AgCd₂AlTe₄ (space group I4̄2m) / r2SCAN+rVV10 / calculated band gap 1.41 eV
Rb₂PbO₂ (space group P1̄) / r2SCAN+rVV10 / net moment 0.00 μB/atom
Ba₃Ti₂O₇(010) surface (space group Fmm2) / r²SCAN / adsorption energy of CO on a metal or metalloid ion -0.08 eV
Cd₈Zn₃IrTe₁₂ (space group P1) / r2SCAN+rVV10 / largest atomic moment 1.29 μB / magnetisation 0.00 T / lead of parallel spins over the best other order -40 meV per magnetic atom
MgHg₂CdS₄ (space group I4̄2m), interstitial Co / the study of a defect (r2SCAN+rVV10, against HSE06's band edges) / defect's formation energy in mid-gap, under the growth that favours it 0.92 eV / interstitial's formation energy in mid-gap, from its element 0.26 eV
ZnSn₂As₃ (space group Cc) / r²SCAN / net moment 0.00 μB/atom
Nb₄GaC₂(130) surface (space group Cmcm) / PBEsol / work function 4.31 eV
Cs₃TbF₆ (space group Fm3̄m) / HSE06 (remark: 4f levels left out) / calculated band gap 7.70 eV